| compound | space group | system | functional | remark | result |
|---|---|---|---|---|---|
| ZrSiO4 (zirconium orthosilicate) | I4_1/amd | O monovacancy complexed with an Y-on-Zr substitution, q = 0, S = 1/2, approximate Cs symmetry | DD-PBE0 on HSE06 geometries | this charge is never the stable one | combined contribution of all oxygen atoms to the net spin magnetisation 0.32 electrons; combined contribution of all silicon atoms to the net spin magnetisation 0.55 electrons; combined contribution of all yttrium atoms to the net spin magnetisation 0.06 electrons; combined contribution of all zirconium atoms to the net spin magnetisation 0.06 electrons |
| B4 zinc(II) oxide | - | As-on-Zn substitution, spin magnetic moments of 0 and 1 μB in charge states +3 and +2, respectively | HISS | one charge is never the lowest (negative U); this method missed its lab check | trap level E_t − E_v (3+/2+) 2.96 eV; trap depth E_c − E_t (3+/2+) 0.50 eV |
| gaseous Hf(EtCp)(NMe2) | - | name: (dimethylamido)(ethylcyclopentadienyl)hafnium | G0W0@ωB97X-D3(BJ)//ωB97X-D3(BJ) | not checked against measurements; spin-contaminated | binding energy of occupied level 19 counted down from the HOMO, degenerate levels counted once 20.4 eV; binding energy of occupied level 20 counted down from the HOMO, degenerate levels counted once 22.4 eV; binding energy of occupied level 21 counted down from the HOMO, degenerate levels counted once 24.7 eV; binding energy of occupied level 22 counted down from the HOMO, degenerate levels counted once 26.7 eV; binding energy of occupied level 23 counted down from the HOMO, degenerate levels counted once 26.9 eV |
| monolayer MoS2 with top-side S vacancies at one per 16 top S sites | - | etch step PF3(g) → F (on 2 Mo) + PF2 (near the surface, with no covalent bond to it) (PF3 breaking its P-F bond), in-plane cell area of 1.40 nm² | transition-state theory on RPBE//r2SCAN+rVV10 | not checked against measurements; its electronic state is in doubt | log10 of the elementary-step rate per free surface site in s⁻¹ from the gas at p = 1 Torr and T = 25 °C -33.6; log10 of the elementary-step rate per free surface site in s⁻¹ from the gas at p = 1 Torr and T = 250 °C -18.1; log10 of the elementary-step rate per free surface site in s⁻¹ from the gas at p = 1 Torr and T = 600 °C -9.7 |
| a-InGaZnO (In:Ga:Zn = 3:1:2) | - | O atom (bonded to 3 In and 1 Zn; 3.16 Å from the defect) at an O vacancy holding two H (charge 0; as two H on metals; the missing O was bonded to 4 In; nearest metals In at 2.1 Å, In at 2.2 Å, In at 2.5 Å, In at 2.5 Å and Ga at 3.6 Å) | LAK on r2SCAN geometries | such values missed their lab check; a learned potential made the glass | ¹⁷O QCC (C_Q) -2.16 MHz |
| tetragonal strontium titanium oxide | - | Co-on-Ti substitution, spin magnetic moments of 4 and 3 μB in charge states -1 and -2, respectively | DD-r2SCAN + one-dimensional multiphonon theory with HSE06 coupling | a real capture probably passes through an excited state; depends on the cell's size; may include a distortion of the host itself; from an extrapolated curve; other routes probably dominate; such values missed their lab check badly, and real capture can be far faster | hole capture cross-section σ_p at room temperature via direct multiphonon emission, defect charge q = -2 before capture 1.9e-17 cm² |
| Ti adatom on W(211) | - | - | PBEsol | - | shortest distance to an W atom at the most stable adsorption site 2.55 Å; vertical adatom height in the most favourable adsorption site, referenced to the clean surface's outermost atom 1.20 Å; Bader charge at the preferred adsorption site 0.82 e; adatom local spin magnetic moment, magnitude, by Hirshfeld analysis at the energetically most favourable site 0.00 Bohr magnetons |
| amorphous Si3N4 with 4.3 NH2 and 4.3 NH per nm² | - | band of the antisymmetric N-H stretch of weakly hydrogen-bonded NH2 bonded to Si (mixed with the symmetric N-H stretch of hydrogen-bonded NH2 bonded to Si; one mode per cell) at the reacting site before the step N-H* + SiMe3(NMe2) → N-SiMe3* + HNMe2, 1.2 nm² cell | rev-vdW-DF2 | one small patch, and a learned potential made the glass | mean bond distance of the stretching bonds 1.026 Å |
| SiF3N(CH3)2* → N(CH3)2* + SiF3* on Si-terminated IrSi(011) (lattice parameters b < a < c) | - | - | harmonic transition-state theory on optB88-vdW//rev-vdW-DF2 | the same calculation in rev-vdW-DF2 missed its lab check on barriers | log10 γ at 300 °C, γ = reaction probability per gas-surface collision -0.3 |
| aqueous reaction of H3PO4 with Si(OH)3–NHSiH3 (a molecular model of silicon nitride) to cleave the Si–N linkage | - | 4 additional explicit water molecules, 1 M etchant, associative mechanism | LC-ωPBE-D3(BJ)/SMD//B3LYP-D4 | this method missed its lab check; ωB97M-V's Si-N barriers are far below those from measured etch rates | Gibbs energy of activation at 25 °C taken as the largest increase from the reactants or any preceding minimum 40.2 kJ/mol; per-bond log10 TST rate (rate in s⁻¹) for 1 M etchant at T = 25 °C 5.7 |
| reaction Ti(CH3)2Cp2(g) + 2 SiH3CH3(g) → TiSi2(s) + 14/3 CH3CCH(g) + 14/3 H2(g) | - | - | CCSD(T) with measured sublimation enthalpies and rev-vdW-DF2's formation energy of the solid | - | ΔH_rxn(298 K) 7.53 eV |
| dissociation of adsorbed Al(CH3O)Cl into adsorbed AlCl and CH3O on the Al-terminated (110) surface of D0₂₃ ZrAl3 | - | - | harmonic transition-state theory on r2SCAN+rVV10//rev-vdW-DF2 | the same calculation in rev-vdW-DF2 missed its lab check on barriers | log10 of the rate constant of the forward reaction in s⁻¹ at 200 °C 4.8; log10 of the rate constant of the forward reaction in s⁻¹ at 300 °C 6.1; log10 of the rate constant of the forward reaction in s⁻¹ at 400 °C 6.9; common logarithm of the rate constant of the back reaction in s⁻¹ per site, at 300 °C and unit coverages 8.4 |
| a-InGaZnO4 surface at a coverage of 6.9 OH/nm² | - | band of the O-H stretch of weakly hydrogen-bonded OH bonded to Ga (one mode per cell) at the reacting site before the step O-H* + O-AlMe2* → (O)2AlMe* + CH4 (earlier: AlMe3 monomer binds at O-H and loses Me as CH4), simulation cell of 1.2 nm² | PBEsol | one small patch, and a learned potential made the glass | mean bond distance of the stretching bonds 0.978 Å |
| monoclinic hafnium dioxide | - | Ni interstitial, spin magnetic moments of 1 and 0 μB in charge states +1 and 0, respectively | HSE06 | a lower electronic state was found; the host also self-traps holes; such energies were too low in their lab check | vertical transition energy for radiative hole capture, initial charge state 0 2.84 eV |
| Ir(111), with a quarter layer of O in fcc hollows (2×2) | - | O atom (in C3CoNO4; bonded to C; O-C 1.13 Å) of reacted Co(CO)3(NO) (split into C2CoNO3 (on Ir) and CO (on Ir and O)), coverage 0.98 per nm² | PBEsol ΔSCF on r2SCAN+rVV10 geometries | its lab check passed, but had no case like this; other products may be lower; a charge-transfer final state, so the main line may lie higher | BE(O 1s) relative to the Fermi edge with single-line experimental calibration 532.81 eV |
| clean nickel (111) surface | - | ordered monolayer of the phosphonic acid C6H7O3P (R-PO(OH)2 → RPO3H* + ½ H2, R = phenyl), packing density 3.21 molecules/nm², 1 per supercell | rev-vdW-DF2 | not checked against measurements | per-molecule reaction energy ΔE_r (from the uncoated surface and gaseous reactant, ΔE_r < 0 favorable) -1.73 eV; reaction energy per unit area relative to the uncoated surface and gas-phase molecules (negative = favorable) -5.5 eV/nm²; Φ_bare 5.37 eV |
| wurtzite GaN | P63mc | interstitial Na, charge +1 | HSE06 (partly with r2SCAN force constants) + T-matrix | not checked against measurements; the defect's scattering is probably a little low; a charged defect's resonance can depend on the cell's size | minimum resonant phonon-scattering frequency, sharp or broad, from the phase shifts δ(ω) 7.9 THz |
| Ga2O3 in the amorphous phase | - | O atom (bonded to 3 Ga; 2.55 Å from the defect) at interstitial H (charge +1; as a hydroxyl; nearest metals Ga at 2.5 Å, Ga at 2.5 Å, Ga at 2.6 Å, Ga at 2.8 Å and Ga at 2.8 Å) | r2SCAN | not checked against measurements; a learned potential made the glass; without the cell's charged background, about 0.2 eV higher per unit of positive charge; with the core hole its sign may differ | initial-state O 1s core-level binding energy shift relative to the O average in the defect-free film 0.36 eV; initial-state ΔBE(O 1s) vs. the same atom without the defect 0.15 eV |
| the reaction SiBr2CH3* → SiBrCH3* + Br* on Mo(110) | - | - | harmonic transition-state theory on optB88-vdW//rev-vdW-DF2 | the same calculation in rev-vdW-DF2 missed its lab check on barriers; further bonds break past the saddle | common logarithm of the rate constant of the back reaction in s⁻¹ per site, at 300 °C and unit coverages -4.2 |
| IrO2 (iridium dioxide) | P4_2/mnm | rutile-type, [110] uniaxial tension, all other stress components relaxed | PBEsol | the same calculation in r2SCAN missed its lab check; in r2SCAN an instability sets in before the peak | theoretical tensile strength, taken at the first true-stress peak 36.6 GPa |
| layered hexagonal (held flat) ZnS with Ca on 4.17% of the cation sites | - | stress-free, one quasi-random Zn46Ca2S48 cell | r2SCAN | not checked against measurements | total energy relative to the wurtzite structure 316.5 meV per formula unit |
| gas-phase dissociative ionization e⁻ + Sn(NMe2) → Sn + NMe2⁺ (rearranged) + 2 e⁻ | - | - | CCSD(T)//ωB97X-D3(BJ) | not checked against measurements; an atom's spin-orbit lowering may be too small | E_th (thermochemical, 0 K) 8.31 eV |
| w-aluminum nitride | - | S-on-N substitution complexed with a B-on-Al substitution, minimum-energy configuration at every charge state | DD-r2SCAN | not checked against measurements | lowest principal elastic dipole moment at charge -1 and E_F = E_v (positive sign: defect expands the lattice) 2.9 eV; intermediate principal component of the defect elastic dipole in charge state -1, Fermi energy at the valence-band maximum, positive for a defect that expands the host 6.4 eV; largest principal elastic dipole component, q = -1, Fermi level referenced to and set at the VBM (positive sign for lattice dilation) 20.9 eV |
| Rh(hfac)(CO)2 adsorbed on Rh(211) precovered with 5.6 Al per nm² | - | 1.78 nm² cell, hfac: hexafluoroacetylacetonate | rev-vdW-DF2 | it may split as it lands | length of the longest C-F bond within the adsorbed species 1.36 Å |